[HSE06] In3Ga2Al3As8 [Cm]: calculated widest gap in the density of states around E_F = 1.204 eV, calculated ε(lowest unoccupied) − ε(highest occupied) = 1.204 eV
[HSE06] cubic CaMgRuH₆ [F-43m, no. 216], Sr_Mg defect, 1 in 8: calculated widest gap in the density of states around E_F = 4.098 eV, calculated ε(lowest unoccupied) − ε(highest occupied) = 4.098 eV
[HSE06] rhombohedral Sc₆AlN₇ [R-3, no. 148], C_N defect (next to 6 Sc), 1 in 14: calculated widest gap in the density of states around E_F = 0.689 eV, calculated ε(lowest unoccupied) − ε(highest occupied) = 0.000 eV
[N12] trigonal ThPbI₆ [P-31c, no. 163]: calculated widest gap in the density of states around E_F = 2.459 eV, calculated ε(lowest unoccupied) − ε(highest occupied) = 2.459 eV
[HSE06+D3(BJ)] α-As₂Te₃ [C2/m, no. 12], Be_Te defect (site 2 of 3), 1 in 18: calculated widest gap in the density of states around E_F = 0.660 eV, calculated ε(lowest unoccupied) − ε(highest occupied) = 0.660 eV [observed: undoped As2Te3 (monoclinic, C2/m): band gap 1.0 eV (0 K)]
[HSE06] chalcopyrite AgInSe₂ [I-42d, no. 122], W_In defect, 1 in 8 (remark: doubtful: the moment doesn't fit the electron count, so bands are partly filled on this k-mesh): calculated widest gap in the density of states around E_F = 0.522 eV, calculated ε(lowest unoccupied) − ε(highest occupied) = 0.000 eV, net spin magnetic moment per cell = 1.25 Bohr magnetons, largest single-site spin moment (m_max) = 0.841 Bohr magnetons [observed: undoped AgInSe2 (I-42d): band gap 1.18 eV]
[HSE06] tetragonal Zn₂SnSiN₄ [I-4, no. 82], Bi_Sn defect, 1 in 5: calculated widest gap in the density of states around E_F = 1.182 eV, calculated ε(lowest unoccupied) − ε(highest occupied) = 0.634 eV, net spin magnetic moment per cell = 1 Bohr magnetons, largest single-site spin moment (m_max) = 0.177 Bohr magnetons
[DD-RSH-CAM] Ca4Al6O13 [I-43m], In substituting for Ca, 1 in 8 (remark: doubtful): calculated widest gap in the density of states around E_F = 3.065 eV
[r2SCAN] hexagonal MgS [P6₃mc, no. 186], Se_S defect (site 2 of 3), 1 in 24: calculated widest gap in the density of states around E_F = 3.998 eV, calculated ε(lowest unoccupied) − ε(highest occupied) = 3.998 eV
[r²SCANh] monoclinic InGa₄Al₃N₈ [Cm, no. 8], V_Al⁰ defect (site 2 of 3), 32-atom cell (remark: doubtful: the moment doesn't fit the electron count, so bands are partly filled on this k-mesh): calculated widest gap in the density of states around E_F = 0.942 eV, calculated ε(lowest unoccupied) − ε(highest occupied) = 0.000 eV, net spin magnetic moment per cell = 2 Bohr magnetons, largest single-site spin moment (m_max) = 0.586 Bohr magnetons
[r²SCAN+D4] orthorhombic Al₆PAs₅ [C222, no. 21], Zn_Al defect (next to 3 As and 1 P), 1 in 12: calculated widest gap in the density of states around E_F = 1.545 eV, calculated ε(lowest unoccupied) − ε(highest occupied) = 0.000 eV
[rVV10] triclinic AsSeS [P1, no. 1], V_Se⁰ defect (site 2 of 2), 36-atom cell: calculated widest gap in the density of states around E_F = 0.891 eV, calculated ε(lowest unoccupied) − ε(highest occupied) = 0.891 eV